First-principles data

| formula | case | functional | remark | result |
|---|---|---|---|---|
| reaction Ir(acac)(CO)2* → Ir(acac)(CO)* + CO* on Ir(111) precovered with 5.6 CO per nm² | 1.61 nm² cell, acac: acetylacetonate | harmonic transition-state theory on optB88-vdW//rev-vdW-DF2 | the same calculation in rev-vdW-DF2 missed its lab check on clean surfaces' barriers; may be too fast, as any rise to the separated fragments isn't counted | log₁₀ of the forward rate constant kf (s⁻¹) at 200 °C 7.5; log₁₀ of the forward rate constant kf (s⁻¹) at 300 °C 8.6; log₁₀ of the forward rate constant kf (s⁻¹) at 400 °C 9.4; log10 of the reactive uptake coefficient at 300 °C, excluding site blocking by the layer 0.0 |
| reaction MoO2(acac)2* → MoO2(CH3C(O)CC(CH3)O)(acac)* + H* on Mo(110) precovered with 4.6 O per nm² | 1.75 nm² cell, acac: acetylacetonate | harmonic transition-state theory on r2SCAN+rVV10//rev-vdW-DF2 | the same calculation in rev-vdW-DF2 missed its lab check on clean surfaces' barriers; may be too fast, as any rise to the separated fragments isn't counted | log₁₀ of the forward rate constant kf (s⁻¹) at 200 °C 7.5; log₁₀ of the forward rate constant kf (s⁻¹) at 300 °C 8.6; log₁₀ of the forward rate constant kf (s⁻¹) at 400 °C 9.3; log10 of the reactive uptake coefficient at 300 °C, excluding site blocking by the layer 0.0 |
| the reaction Si2H6* → SiH3SiH2* + H* on Si-terminated NiSi2(111) precovered with 7.8 CO per nm² | 1.15 nm² cell | harmonic transition-state theory on rev-vdW-DF2 | this method missed its lab check on clean surfaces' barriers; the surface itself rearranges; the layer rearranges into a lower form than its reference; the layer has a lower arrangement that the search missed; counts from the reactant's rearranged layer; the top may be too high, as its layer is in a higher form than the reactant's; the layer is metastable; only an estimate, as no saddle converged | log₁₀ of the forward rate constant kf (s⁻¹) at 200 °C 6.1; log₁₀ of the forward rate constant kf (s⁻¹) at 300 °C 7.1; log₁₀ of the forward rate constant kf (s⁻¹) at 400 °C 7.8 |
| TaBr5* → TaBr4* + Br* on H-precovered, Si-terminated TaSi2(10-12) (13.8 H/nm²) | 1.53 nm² cell | harmonic transition-state theory on RPBE//rev-vdW-DF2 | it may split as it lands; may be too fast, as any rise to the separated fragments isn't counted; the reactant is unbound in this method, so this means little | log₁₀ of the forward rate constant kf (s⁻¹) at 200 °C 5.4; log₁₀ of the forward rate constant kf (s⁻¹) at 300 °C 6.6; log₁₀ of the forward rate constant kf (s⁻¹) at 400 °C 7.5 |
| SiH3Cl* dissociation to SiH2Cl* + H* on the (111) face of Si-terminated CoSi2 carrying 6.3 CH2CHCH2 per nm² | 1.12 nm² cell | harmonic transition-state theory on rev-vdW-DF2 | this method missed its lab check on clean surfaces' barriers; the surface itself rearranges; the barrier may be too high, as the path starts above the reactants' lowest state; the layer rearranges into a higher form than its reference, and a lower one may exist; the search may have missed a lower arrangement of the layer; a lower path may have been missed; DFT didn't follow the whole path | log₁₀ of the forward rate constant kf (s⁻¹) at 200 °C -11.2; log₁₀ of the forward rate constant kf (s⁻¹) at 300 °C -7.4; log₁₀ of the forward rate constant kf (s⁻¹) at 400 °C -4.7 |
| reaction Ru(CH2CHCHCH2)(PhEt)* + O* → Ru(PhEt)* + CH2CHCHCH2O* on Ru(0001) precovered with 5.0 O per nm² | 1.59 nm² cell, PhEt: ethylbenzene | harmonic transition-state theory on optB88-vdW//rev-vdW-DF2 | the same calculation in rev-vdW-DF2 missed its lab check on clean surfaces' barriers; a pose with a barely broken bond is lower; an adsorbed state may be short-lived; the barrier may be far too high, as the path may not begin at the reactant's lowest pose; only an estimate, as no saddle converged; may be too fast, as any rise to the separated fragments isn't counted | common logarithm of the rate constant of the forward reaction in s⁻¹ per site, at 200 °C and unit coverages -6.7; common logarithm of the rate constant of the forward reaction in s⁻¹ per site, at 300 °C and unit coverages -3.1; common logarithm of the rate constant of the forward reaction in s⁻¹ per site, at 400 °C and unit coverages -0.5 |
| Hhfac(ads) → hfac(ads) + H(ads) on Rh(100) | Hhfac: hexafluoroacetylacetone (enol), hfac: hexafluoroacetylacetonate | harmonic transition-state theory on r2SCAN+rVV10//rev-vdW-DF2 | the same calculation in rev-vdW-DF2 missed its lab check on barriers | log₁₀ of the forward rate constant kf (s⁻¹) at 200 °C 5.1; log₁₀ of the forward rate constant kf (s⁻¹) at 300 °C 6.6; log₁₀ of the forward rate constant kf (s⁻¹) at 400 °C 7.7; log10 kb (s⁻¹ per site, unit coverages) at 300 °C 4.4; log10 of the reactive sticking coefficient at 300 °C 0.0 |
| reaction ZrCpCl2* + AlH3Cl* → ZrHCpCl2* + AlH2Cl* on Al-terminated D023-ZrAl3(110) | - | harmonic transition-state theory on RPBE//rev-vdW-DF2 | - | common logarithm of the rate constant of the forward reaction in s⁻¹ per site, at 200 °C and unit coverages 1.0; common logarithm of the rate constant of the forward reaction in s⁻¹ per site, at 300 °C and unit coverages 3.2; common logarithm of the rate constant of the forward reaction in s⁻¹ per site, at 400 °C and unit coverages 4.7; log10 kb (s⁻¹ per site, unit coverages) at 300 °C -1.2 |
| CH3N(ads) → CH3(ads) + N(ads) on Al/Cu-terminated η2-CuAl(001) in the b < c < a axis setting | - | harmonic transition-state theory on RPBE//rev-vdW-DF2 | - | log₁₀ of the forward rate constant kf (s⁻¹) at 200 °C -6.1; log₁₀ of the forward rate constant kf (s⁻¹) at 300 °C -2.5; log₁₀ of the forward rate constant kf (s⁻¹) at 400 °C 0.0; log10 kb (s⁻¹ per site, unit coverages) at 300 °C -5.2 |
| Al(CH3CH(CH2)CH3)2* + RuCl4* → Al(CH3CH(CH2)CH3)2Cl* + RuCl3* on the Al/Ru-terminated RuAl(110) surface | - | harmonic transition-state theory on rev-vdW-DF2 | this method missed its lab check on barriers | common logarithm of the rate constant of the forward reaction in s⁻¹ per site, at 200 °C and unit coverages 3.9; common logarithm of the rate constant of the forward reaction in s⁻¹ per site, at 300 °C and unit coverages 5.4; common logarithm of the rate constant of the forward reaction in s⁻¹ per site, at 400 °C and unit coverages 6.4; log10 kb (s⁻¹ per site, unit coverages) at 300 °C 6.6 |
| SiH3Cl(ads) → SiH3(ads) + Cl(ads) on Si-terminated tetragonal MoSi2(112), C6H6-precovered at 1.8 nm⁻² | 1.65 nm² cell | harmonic transition-state theory on RPBE//rev-vdW-DF2 | the reactant is unbound in this method, so this means little | log₁₀ of the forward rate constant kf (s⁻¹) at 200 °C 3.1; log₁₀ of the forward rate constant kf (s⁻¹) at 300 °C 4.5; log₁₀ of the forward rate constant kf (s⁻¹) at 400 °C 5.5 |
| surface reaction SiH3N(CH3)2(ads) → SiH2N(CH3)2(ads) + H(ads) on Ni/Si-terminated NiSi(111) initially covered with CO at 8.6 per nm² | 1.16 nm² cell | harmonic transition-state theory on RPBE//rev-vdW-DF2 | the surface itself rearranges; the barrier may be too high, as the path starts above the reactants' lowest state; the layer rearranges into a higher form than its reference, and a lower one may exist; may be too fast, as any rise to the separated fragments isn't counted; the reactant is unbound in this method, so this means little | log₁₀ of the forward rate constant kf (s⁻¹) at 200 °C -0.6; log₁₀ of the forward rate constant kf (s⁻¹) at 300 °C 1.5; log₁₀ of the forward rate constant kf (s⁻¹) at 400 °C 3.1 |
| surface reaction SiH3N(CH3)2* → SiH2N(CH3)2* + H* on nickel-terminated δ-Ni2Si(100) (axes b < a < c) precovered with 5.7 chlorine atoms/nm² | 1.05 nm² cell | harmonic transition-state theory on r2SCAN+rVV10//rev-vdW-DF2 | the same calculation in rev-vdW-DF2 missed its lab check on clean surfaces' barriers; the layer rearranges into a higher form than its reference, and a lower one may exist; it may split as it lands; may be too fast, as any rise to the separated fragments isn't counted | log₁₀ of the forward rate constant kf (s⁻¹) at 200 °C 12.7; log₁₀ of the forward rate constant kf (s⁻¹) at 300 °C 12.7; log₁₀ of the forward rate constant kf (s⁻¹) at 400 °C 12.7 |
| reaction AlH(Cp)* → Al(Cp)* + H* on Al/Cu-terminated θ-CuAl2(101) | - | harmonic transition-state theory on rev-vdW-DF2 | this method missed its lab check on barriers; no saddle, as the path falls straight to the products | log₁₀ of the forward rate constant kf (s⁻¹) at 200 °C 10.6; log₁₀ of the forward rate constant kf (s⁻¹) at 300 °C 11.0; log₁₀ of the forward rate constant kf (s⁻¹) at 400 °C 11.3; log10 kb (s⁻¹ per site, unit coverages) at 300 °C 9.2 |
| *CNH2 → *CNH + *H on NiAl(100) (Al-terminated) | - | harmonic transition-state theory on optB88-vdW//rev-vdW-DF2 | the same calculation in rev-vdW-DF2 missed its lab check on barriers | log₁₀ of the forward rate constant kf (s⁻¹) at 200 °C 5.3; log₁₀ of the forward rate constant kf (s⁻¹) at 300 °C 6.7; log₁₀ of the forward rate constant kf (s⁻¹) at 400 °C 7.6; log10 kb (s⁻¹ per site, unit coverages) at 300 °C -4.0 |